Computed values

wurtzite GaN with 50% Y on the cation sublattice, unstressed, disorder represented by a single Ga₂₄Y₂₄N₄₈ quasirandom cell by DFT-LDA (remark: not checked against measurements) => electromechanical coupling kt² 21.5 %
wurtzite AlN with Sr on 4.17% of the cation sites and Sn on 4.17% of the cation sites, stress-free, one quasi-random Al44Sr2Sn2N48 cell by r²SCAN (remark: the same calculation in r2SCAN+rVV10 missed its lab check) => electromechanical coupling kt² 6.6 %
wurtzite ZnO with Cd on 8.33% of the cation sites, stress-free, one quasi-random Zn44Cd4O48 cell by GGA-PBEsol (remark: not checked against measurements; the gap is narrow, which makes responses unsure) => electromechanical coupling kt² 7.4 %
wurtzite AlN with Sc on 41.7% of the cation sites, with the dopants confined to every second basal plane, stress-free, Al28Sc20N48 cell by r²SCAN (remark: the same calculation in r2SCAN+rVV10 missed its lab check) => electromechanical coupling kt² 13.1 %
Mg-Ta co-doped wurtzite GaN with 16.7% Mg and 8.33% Ta on the cation sites, unstressed, disorder represented by a single Ga₃₆Mg₈Ta₄N₄₈ quasirandom cell by r2SCAN+rVV10 (remark: not checked against measurements) => electromechanical coupling kt² 3.5 %
wurtzite AlN with 4.17% Y on the cation sublattice, unstressed, disorder represented by a single Al₄₆Y₂N₄₈ quasirandom cell by DFT-LDA (remark: the same calculation in r2SCAN+rVV10 missed its lab check) => electromechanical coupling kt² 9.0 %
wurtzite GaN with Ca on 8.33% of the cation sites and Ti on 8.33% of the cation sites, (0001) film at +2% biaxial strain, one quasi-random Ga40Ca4Ti4N48 cell by GGA-PBEsol (remark: not checked against measurements) => electromechanical coupling kt² 6.2 %
wurtzite AlN with Mg on 8.33% of the cation sites and Zr on 8.33% of the cation sites, (0001) film at +3% biaxial strain, one quasi-random Al40Mg4Zr4N48 cell by r²SCAN (remark: the same calculation in r2SCAN+rVV10 missed its lab check) => electromechanical coupling kt² 23.1 %
wurtzite GaN with 16.7% In on the cation sublattice, (0001) film, -1% biaxial strain, one Ga₄₀In₈N₄₈ SQS by GGA-PBEsol (remark: not checked against measurements) => electromechanical coupling kt² 1.3 %
Ca-Hf co-doped wurtzite AlN with 12.5% Ca and 12.5% Hf on the cation sites, unstressed, disorder represented by a single Al₃₆Ca₆Hf₆N₄₈ quasirandom cell by HSE (remark: the same calculation in r2SCAN+rVV10 missed its lab check) => electromechanical coupling kt² 13.3 %
wurtzite AlN with 4.17% Gd on the cation sublattice, unstressed, disorder represented by a single Al₄₆Gd₂N₄₈ quasirandom cell by GGA-PBEsol (remark: the same calculation in r2SCAN+rVV10 missed its lab check) => electromechanical coupling kt² 8.0 %
Ca-Hf co-doped wurtzite AlN with 16.7% Ca and 16.7% Hf on the cation sites, unstressed, disorder represented by a single Al₃₂Ca₈Hf₈N₄₈ quasirandom cell by r2SCAN+rVV10 (remark: this method missed its lab check) => electromechanical coupling kt² 10.9 %
Ca-Si co-doped wurtzite Al₀.₇₅Sc₀.₂₅N with 2.08% Ca and 2.08% Si on the cation sites, unstressed, disorder represented by a single Al₃₄Sc₁₂SiCaN₄₈ quasirandom cell by r²SCAN (remark: the same calculation in r2SCAN+rVV10 missed its lab check) => electromechanical coupling kt² 13.8 %
hexagonal wurtzite GaN having Be on 6.25% of its cation sites and compensating vacancies on 2.08% of its N sites, unstressed, disorder represented by a single Ga₄₅Be₃N₄₇ quasirandom cell by GGA-PBEsol (remark: not checked against measurements) => electromechanical coupling kt² 1.6 %
Mg-Si co-doped wurtzite Al₀.₇₅Sc₀.₂₅N with 2.08% Mg and 2.08% Si on the cation sites, unstressed, disorder represented by a single Al₃₄Sc₁₂SiMgN₄₈ quasirandom cell by r2SCAN+rVV10 (remark: this method missed its lab check) => electromechanical coupling kt² 15.1 %
Al₀.₇₅Sc₀.₂₅N (wurtzite), O content 6.25% of anion sites, compensating cation vacancies 2.08% of cation sites, (0001) film, +1% biaxial strain, one Al₃₅Sc₁₂N₄₅O₃ SQS by GGA-PBEsol (remark: the same calculation in r2SCAN+rVV10 missed its lab check) => electromechanical coupling kt² 20.4 %